First-principles data

SnSr2Sb2 [Cmc21] by HSEsol => theoretical minimum direct band gap 0.744 eV
MgCdSn4O6 [Pm] by DFT-PBEsol => theoretical minimum direct band gap 0.960 eV
AlInCl6 [C2], uniaxial strain ∥ [100]: +1.5% by DD-PBE0 => theoretical minimum direct band gap 6.684 eV, median energy of optical excitations 12.50 eV
AgGaS2 [P3m1] by DFT-PBEsol => theoretical minimum direct band gap 1.069 eV [measured: AgGaS2 (I-42d): band gap = 2.7 eV (300 K, thermal gap)]
La4SiO8 [C2/m] by DFT-HSE06 => theoretical minimum direct band gap 4.260 eV
AlIn5N6 [P3m1] by DFT-HSE06 => theoretical minimum direct band gap 0.867 eV
IrTeF [P3m1] by DD-PBE0 => theoretical minimum direct band gap 2.077 eV
C10H24Cu2N4O8 [P-1], at 2 GPa by rVV10 (remark: not the ground state) => theoretical minimum direct band gap 0.706 eV
C6H2Cl2N2O [P212121] by GW (G0W0 from PBEsol) => theoretical minimum direct band gap 4.359 eV
SrCaTi4O10 [P1], -2% biaxial strain in the (100) plane by WC => theoretical minimum direct band gap 3.041 eV
ZnAgCsSe2 [Cmme], lattice fixed to that of CsAuZnSe2 by GW (G0W0 from r2SCAN) => theoretical minimum direct band gap 3.396 eV
C3H5N9 [P-1], (001)-plane biaxial strain: +3%, cell clamped out of plane by r2SCAN+D3(BJ) => theoretical minimum direct band gap 3.787 eV